rVV10 run on W2VS5Te (Cm) finished: enthalpy of formation = -0.76 eV per atom
HSE06 run on ordered W₀.₅Mo₀.₅Ru (P4/mmm, #123) finished: enthalpy of formation = 0.09 eV per atom
r²SCAN run on In₂Al₃GaP₆ (P1, #1) finished: enthalpy of formation = -0.58 eV per atom
HSE06 run on MoCuPt (I4mm, #107) (remark: doubtful: it includes the strain energy of another functional's geometry) finished: enthalpy of formation = -0.07 eV per atom
optB86b-vdW run on Hf₂ZrN (Cmmm, #65) finished: enthalpy of formation = -1.06 eV per atom
WC run on Pd₃In₂ (P3̄m1, #164) (remark: doubtful: it includes the strain energy of another functional's geometry) finished: enthalpy of formation = -0.38 eV per atom
PET-OMat-S (machine-learned potential) run on ordered TaZr₀.₇₅Ti₀.₂₅Si (C2/m, #12) finished: enthalpy of formation = -0.39 eV per atom
PET-OMat-S (machine-learned potential) run on Ta3RhPt2 (P4/mmm) finished: enthalpy of formation = -0.58 eV per atom
PBEsol run on Ta₄Zr₂C₃ (P31m, #157) finished: enthalpy of formation = -0.61 eV per atom
HSE06 run on Zr₃C₂N (P3̄m1, #164) finished: enthalpy of formation = -1.35 eV per atom
r²SCAN+rVV10 run on HfNb₂WO₁₀ (P4mm, #99) finished: enthalpy of formation = -2.83 eV per atom
r²SCAN+D3(BJ) run on β-V₂O₅ finished: enthalpy of formation = -2.44 eV per atom; vs expt.: V2O5 (Pmmn): formation enthalpy = -1562 kJ/mol (298 K)
HSE06 run on Y2Ti2GeSi (P4mm) (remark: doubtful: it includes the strain energy of another functional's geometry) finished: enthalpy of formation = -0.76 eV per atom
r²SCAN run on TaWAl₂ (Pm, #6) finished: enthalpy of formation = -0.18 eV per atom
LDA run on ordered Mg₀.₂₅Cd₀.₂₅Zn₀.₅Te (I4̄, #82) finished: enthalpy of formation = -0.50 eV per atom
HSE06 run on ordered In₀.₂₅Ga₀.₇₅Sb₀.₅As₀.₅ (R3m, #160) finished: enthalpy of formation = -0.31 eV per atom